compound & space group & system & functional & remark & result \\
\hline
disilicon dinitride oxide & #36 & C_N–C_N, charge +2, atom: Si with 1 O at 1.58 Å, 1 N at 1.65 Å and 2 C at 1.75 to 1.94 Å, 1.8 Å from the defect & r2SCAN ΔSCF & such values missed their lab check; the frozen core may make Si's shifts 10 to 20% too large & Si 2p core-level shift relative to the perfect crystal 1.03 eV; initial-state contribution to the Si 2p core-level shift relative to the perfect crystal 1.41 eV; screening contribution to the Si 2p binding-energy shift with respect to the pristine crystal -0.38 eV \\
bulk InAs (F-43m) in which 3.12% of the indium sites are occupied by gallium (impurity density 5.6×10²⁰ cm⁻³) & - & regular array of uncharged dopant atoms, r2SCAN+rVV10-optimized cell of the undoped host, spin-orbit effects omitted & r2SCAN & not checked against measurements & doped-to-undoped conduction band velocity ratio at the filling level for one electron per dopant, corrected for supercell band folding 1; unfolded CB spectral weight at EF assuming 1 e⁻ per dopant 97 %; gallium admixture in the conduction band at the level reached if each dopant gave one electron 2.0 %; contribution of the replaced host atom to the conduction band before doping, at the Fermi level for one electron per dopant 2.0 % \\
Si-doped Al Σ5 (210)[001] symmetric tilt grain boundary (fcc) & - & substituted for the most compressed Al atom, one solute atom per 0.89 nm² of grain boundary & r2SCAN & this method missed its lab check & solute binding energy relative to a substitutional site in bulk Al, negative if bound -0.02 eV \\
two-atom system of uncharged Lu and Hg in free space & - & energies in the center-of-mass system, collision at zero impact parameter, lowest state found & scalar-relativistic CCSD(T) & not checked against measurements & distance of closest approach r0 at E = 1 eV 2.354 Å; distance of closest approach r0 at E = 3 eV 2.138 Å; distance of closest approach r0 at E = 10 eV 1.842 Å; distance of closest approach r0 at E = 30 eV 1.555 Å; distance of closest approach r0 at E = 100 eV 1.253 Å; distance of closest approach r0 at E = 300 eV 1.005 Å \\
a-InGaZnO (In:Ga:Zn = 3:1:1) & - & O atom (bonded to 3 In and 1 Ga; 3.40 Å from the defect) at an O vacancy with one H 3.4 Å away (charge -1; as H on metal; the missing O was bonded to 2 In, 1 Ga and 1 Zn; the metals nearest to the vacant site are In at 1.9 Å, In at 1.9 Å, In at 2.5 Å, Zn at 2.5 Å and Ga at 3.3 Å) & r2SCAN & such values missed their lab check; a learned potential made the glass; metals trap two of the electrons, and in HSE06 such forms are almost never as stable as charge +1 & oxygen-17 quadrupolar coupling C_Q 2.92 MHz; ηQ 0.85 \\
clean In2O3(111) (bixbyite, space group Ia-3) & - & C atom (bonded to 3 F and C; one of 2 alike) of intact adsorbed hexafluoroacetylacetone (enol), surface coverage 0.56 nm⁻² & PBEsol ΔSCF on r2SCAN+rVV10 geometries & not checked against measurements & core-level C 1s binding-energy shift relative to C bonded to 3 F and C in gaseous Hhfac, a mean over 2 such atoms -1.94 eV \\
conversion of [Hf(OH)4(H2O)2] to [Hf(C7H4O3)(OH)2(H2O)3] in water with uptake of C7H6O3 and release of H2O & - & ligand, in any protonation state: salicylate & PBE0-D3(BJ)/SMD//B3LYP-D4 with no outer waters & not checked against measurements, and ωB97M-V/SMD's mean absolute error on binding constants is 9.3 log units & log K at 25 °C 3.9 \\
amorphous In-Zn oxide (In:Zn = 2:1) & - & O atom (bonded to 3 In and 1 Zn; 3.44 Å from the defect) at interstitial H (charge -1; as H on metal; nearest metals In at 1.9 Å, In at 2.0 Å, In at 2.2 Å, In at 3.0 Å and Zn at 3.3 Å) & r2SCAN & not checked against measurements; a learned potential made the glass; usually not the lowest form at this charge; includes a lasting rearrangement of the glass; without the cell's charged background, about 0.2 eV higher per unit of positive charge; with the core hole its sign may differ & ΔEB(O 1s, initial state) with respect to the pristine-film O average 0.20 eV; change in the atom's initial-state O 1s binding energy on introducing the defect -0.10 eV \\